First-principles data

a shorted capacitor of tetragonal (P4mm) PbZr0.5Ti0.5O3 (001) between MoO2-ended SrMoO3(001) electrodes, 17 cation planes thick, ending in PbO, ordered alloy, cubic perovskite SrMoO3 strained to fit the film, abrupt single-domain model by LDA on r²SCAN+rVV10 geometries (remark: not checked against measurements; sensitive to spin; carriers spilled into the film in r2SCAN+rVV10, so barriers and fields reflect a pinned band edge, not the interface) → through-thickness electric field in the film (positive along P, negative against it) -2.9 MV/cm
reaction Rh(acac)(cod)* → Rh(cyclo[CH2CH2CHCHCH2CHCHCH])(acac)* + H* on Rh(111) precovered with 5.7 NH per nm², 1.57 nm² cell, acac: acetylacetonate, cod: 1,5-cyclooctadiene by RPBE//rev-vdW-DF2 → ETS − E(gas-phase reactant) 4.23 eV